First-principles data

Q: What does PBEsol Born charges give for the cell's unreacted Si-H bonds (9, held in place) around the step H* + H* → H2(g) (at two bonded surface atoms (Si-H and Ge-H)) on Si(110)–H surface (cell area 1.3 nm²) (remark: not checked against measurements; rough, from few k-points)?
A: The total IR intensity of their stretching modes before the reaction step (electric field normal to the surface) is 70 km/mol.